{"formula": "reduced-density amorphous InGaZnO4 (ρ = 4.75 g cm⁻³)", "case": "Ga atom (bonded to 4 O at 1.82 to 1.88 Å) (the higher in coupling of 2 such), pristine, quenched model 4", "xc": "r2SCAN with semicore states", "remark": "such values missed their lab check; a learned potential made the glass; the sign means little, as η is near 1", "quadrupole coupling C_Q of ⁷¹Ga [MHz]": 17.5}